DFT results

tetragonal SrBe2N2 (I4/mcm), N-site Si (SiN) | r²SCAN with HSE06 band edges | zero-phonon line for hole capture in charge state -1 2.42 eV | relaxation energy E_rel (hole capture, initial charge -1) 0.66 eV | average vibrational quantum for hole capture by a center of charge -1 67 meV | lower-bound estimate of the Huang–Rhys parameter S for hole trapping in charge state -1 9.9 | classical barrier ΔEb for non-radiative hole capture in the -1 charge state 1.18 eV | luminescence peak if a centre of charge -1 captures a hole radiatively 1.76 eV
monoclinic KSi2P3 (C2/c), Si self-interstitial (Si_i) | r²SCAN with HSE06 band edges (remark: further charges may be stable) | zero-phonon line for hole capture in charge state +1 1.12 eV | relaxation energy E_rel (hole capture, initial charge +1) 0.35 eV | average vibrational quantum for hole capture by a center of charge +1 29 meV | lower-bound estimate of the Huang–Rhys parameter S for hole trapping in charge state +1 12.2 | classical barrier ΔEb for non-radiative hole capture in the +1 charge state 0.42 eV | luminescence peak if a centre of charge +1 captures a hole radiatively 0.77 eV
rhombohedral Cs2LiScCl6 (R-3m), Li-site Mg (MgLi) | r²SCAN+rVV10 with HSE06 band edges (remark: further charges may be stable) | zero-phonon line for hole capture in charge state 0 4.17 eV | relaxation energy E_rel (hole capture, initial charge 0) 0.82 eV | average vibrational quantum for hole capture by a center of charge 0 34 meV | lower-bound estimate of the Huang–Rhys parameter S for hole trapping in charge state 0 24.6 | classical barrier ΔEb for non-radiative hole capture in the 0 charge state 3.40 eV | luminescence peak if a centre of charge 0 captures a hole radiatively 3.35 eV
cubic Al8SbAs7 (F-43m), Sb vacancy (VSb) | r²SCAN with HSE06 band edges (remark: further charges may be stable) | zero-phonon line for hole capture in charge state 0 1.13 eV | relaxation energy E_rel (hole capture, initial charge 0) 0.30 eV | average vibrational quantum for hole capture by a center of charge 0 28 meV | lower-bound estimate of the Huang–Rhys parameter S for hole trapping in charge state 0 10.6 | classical barrier ΔEb for non-radiative hole capture in the 0 charge state 0.56 eV | luminescence peak if a centre of charge 0 captures a hole radiatively 0.82 eV
β-RuP4 (P-1), O on P's site, site 2i at 0.27 0.43 0.45 | r²SCAN with HSE06 band edges | zero-phonon line for hole capture in charge state 0 1.07 eV | relaxation energy E_rel (hole capture, initial charge 0) 0.08 eV | luminescence peak if a centre of charge 0 captures a hole radiatively 0.99 eV | emission linewidth at room temperature for hole capture by the 0 charge state 0.15 eV
hexagonal indium formate (P6_3), O self-interstitial (O_i) | r²SCAN+rVV10 with HSE06 band edges | ZPL position for electron capture by a center of charge 0 3.82 eV | Franck–Condon relaxation energy on electron trapping by the 0 charge state 3.54 eV
Cu2Al2SeS3 (C2), Nd on Cu's site | r²SCAN with HSE06 band edges | zero-phonon line for hole capture in charge state +1 1.57 eV | relaxation energy E_rel (hole capture, initial charge +1) 0.57 eV | average vibrational quantum for hole capture by a center of charge +1 32 meV | lower-bound estimate of the Huang–Rhys parameter S for hole trapping in charge state +1 17.7 | classical barrier ΔEb for non-radiative hole capture in the +1 charge state 0.45 eV | luminescence peak if a centre of charge +1 captures a hole radiatively 1.01 eV
scheelite-type lutetium orthovanadate (I4_1/a), vanadium-site Si (Si_V) | r²SCAN with HSE06 band edges (remark: further charges may be stable) | ZPL position for electron capture by a center of charge 0 2.99 eV | Franck–Condon relaxation energy on electron trapping by the 0 charge state 1.09 eV | average vibrational quantum for electron capture by a centre of charge 0 60 meV | lower bound to the Huang-Rhys S factor for electron capture at a centre in charge state 0 18.1 | configuration-coordinate crossing-point barrier for electron capture by the 0 charge state 0.83 eV | photoluminescence peak energy for radiative recombination of a conduction-band electron with the defect in charge state 0 1.90 eV
WZ aluminum arsenide, Al-site vanadium | r²SCAN with HSE06 band edges | zero-phonon line for hole capture in charge state -1 1.71 eV | relaxation energy E_rel (hole capture, initial charge -1) 0.16 eV | average vibrational quantum for hole capture by a center of charge -1 30 meV | lower-bound estimate of the Huang–Rhys parameter S for hole trapping in charge state -1 5.4 | classical barrier ΔEb for non-radiative hole capture in the -1 charge state 3.66 eV | luminescence peak if a centre of charge -1 captures a hole radiatively 1.54 eV
sulvanite-type TaCu<sub>3</sub>S<sub>4</sub>, Tb atom occupying a Cu lattice site | r²SCAN with HSE06 band edges | ZPL position for electron capture by a center of charge +2 1.72 eV | Franck–Condon relaxation energy on electron trapping by the +2 charge state 0.16 eV | average vibrational quantum for electron capture by a centre of charge +2 29 meV | lower bound to the Huang-Rhys S factor for electron capture at a centre in charge state +2 5.5 | configuration-coordinate crossing-point barrier for electron capture by the +2 charge state 3.80 eV | photoluminescence peak energy for radiative recombination of a conduction-band electron with the defect in charge state +2 1.56 eV
orthorhombic Sr3CaO4 (Cmmm), Sr vacancy (VSr), Wyckoff position 2a (0, 0, 0) | r²SCAN with HSE06 band edges (remark: further charges may be stable) | ZPL position for electron capture by a center of charge -1 3.66 eV | Franck–Condon relaxation energy on electron trapping by the -1 charge state 0.81 eV | average vibrational quantum for electron capture by a centre of charge -1 42 meV | lower bound to the Huang-Rhys S factor for electron capture at a centre in charge state -1 19.4 | configuration-coordinate crossing-point barrier for electron capture by the -1 charge state 2.50 eV | photoluminescence peak energy for radiative recombination of a conduction-band electron with the defect in charge state -1 2.85 eV
orthorhombic Cd4OS3 (Pmn2_1), S-site N (NS), Wyckoff 4b, (x, y, z) = (0.25, 0.33, 0.11) | r²SCAN with HSE06 band edges | zero-phonon line for hole capture in charge state -1 0.94 eV | relaxation energy E_rel (hole capture, initial charge -1) 0.34 eV | average vibrational quantum for hole capture by a center of charge -1 23 meV | lower-bound estimate of the Huang–Rhys parameter S for hole trapping in charge state -1 14.7 | classical barrier ΔEb for non-radiative hole capture in the -1 charge state 0.27 eV | luminescence peak if a centre of charge -1 captures a hole radiatively 0.61 eV
rock-salt lead telluride, Pb-on-Te antisite defect (PbTe) | r²SCAN+rVV10 with HSE06 band edges | ZPL position for electron capture by a center of charge -1 0.66 eV | Franck–Condon relaxation energy on electron trapping by the -1 charge state 0.12 eV | average vibrational quantum for electron capture by a centre of charge -1 10 meV | lower bound to the Huang-Rhys S factor for electron capture at a centre in charge state -1 11.7 | configuration-coordinate crossing-point barrier for electron capture by the -1 charge state 0.60 eV | photoluminescence peak energy for radiative recombination of a conduction-band electron with the defect in charge state -1 0.54 eV
orthorhombic BaAgScTe2Se (Cmcm), Te vacancy (VTe) | r²SCAN+rVV10 with HSE06 band edges (remark: further charges may be stable; By its imaginary polar vibration the perfect crystal would distort at 0 K, and these numbers are for the undistorted form) | ZPL position for electron capture by a center of charge +1 0.70 eV | Franck–Condon relaxation energy on electron trapping by the +1 charge state 0.47 eV | average vibrational quantum for electron capture by a centre of charge +1 13 meV | lower bound to the Huang-Rhys S factor for electron capture at a centre in charge state +1 35.1 | configuration-coordinate crossing-point barrier for electron capture by the +1 charge state 0.03 eV
monoclinic Ag2TeS3 (Cc), S-site F (FS), Wyckoff position 4a (0.26, 0.46, 0.68) | r²SCAN with HSE06 band edges | ZPL position for electron capture by a center of charge 0 1.18 eV | Franck–Condon relaxation energy on electron trapping by the 0 charge state 0.63 eV | photoluminescence peak energy for radiative recombination of a conduction-band electron with the defect in charge state 0 0.55 eV | PL FWHM (300 K, electron capture, initial charge 0) 0.44 eV
tetragonal BeCdGe2P4 (I-4), P vacancy (VP) | r²SCAN with HSE06 band edges (remark: further charges may be stable) | ZPL position for electron capture by a center of charge 0 0.99 eV | Franck–Condon relaxation energy on electron trapping by the 0 charge state 0.21 eV | average vibrational quantum for electron capture by a centre of charge 0 33 meV | lower bound to the Huang-Rhys S factor for electron capture at a centre in charge state 0 6.4 | configuration-coordinate crossing-point barrier for electron capture by the 0 charge state 0.74 eV | photoluminescence peak energy for radiative recombination of a conduction-band electron with the defect in charge state 0 0.78 eV